initially bare Si(100), with buckled dimers (p(2×2)), after adsorbing 6.8 S per nm², reaction 1/2 S2(g) → S(surface), 1.18 nm² cell
functional: r2SCAN+rVV10
remark: this method missed its lab check on metals; a rebuilt layer, which a real surface needn't reach
mean energy of reaction for building up this coverage from zero: -2.50 eV
incremental reaction energy, averaged from 3.4 per nm² up to this coverage: -2.54 eV